Simulation summary

* Ag2SiTe3 (space group P21/c), (100) surface, ending in AgTe over Ag: r2SCAN+rVV10 surface energy σ 0.36 J/m²
* BiCd$_2$O$_2$(AsO$_4$) (space group Cmc2$_1$), (0 1 0) slab, 2 O termination above OAs: DFT (r2SCAN) surface energy σ 0.52 J/m²
* SrSb$_2$(1 0 $\bar{2}$) (space group P2$_1$/m), Sb termination above SrSb: r2SCAN+rVV10 surface energy σ 0.53 J/m²
* ScGa$_2$(0 1 0) (space group Cmmm), Ga termination above Sc: DFT (r2SCAN) surface energy σ 1.00 J/m²
* MnCo(1 1 0) (space group Pm$\bar{3}$m), MnCo termination above MnCo: DFT (r2SCAN) surface energy σ 2.44 J/m²
* Sc4Sb3Se (space group Cmmm), (201) surface, ending in Sc4Sb3Se over Sc4Sb3Se: DFT (r2SCAN) surface energy σ 0.51 J/m²
* BaPd2As2 (space group P4/mmm), (001) surface, ending in half a plane of Ba over As: DFT (r2SCAN) surface energy σ 0.62 J/m²
* Cu3VTe2Se2 (space group Cmm2), (110) surface, ending in half a plane of Cu over Te: DFT (r2SCAN) surface energy σ 0.45 J/m²
* Sc$_5$SeS$_5$(0 1 0) (space group C2/m), Sc$_5$SeS$_5$ termination above Sc$_5$SeS$_5$: DFT (r2SCAN) surface energy σ 0.52 J/m²
* La$_4$MgCo(1 1 0) (space group F$\bar{4}$3m), 2 La (out of 5 La) termination above Co, 3 La (out of 5 La) and Mg: DFT (r2SCAN) surface energy σ 0.86 J/m²
* Sr3Al2Ge2 (space group Immm), (013) surface, ending in Sr over Al: DFT (r2SCAN) surface energy σ 0.86 J/m²
* Zr$_3$C$_2$S(10$\bar{1}$0) (space group P6$_3$/mmc), 0.5 S (out of ZrS) termination above Zr (out of ZrC), C (out of ZrC), ZrS$_{0.5}$ (out of ZrS) and ZrC: DFT (r2SCAN) surface energy σ 2.00 J/m²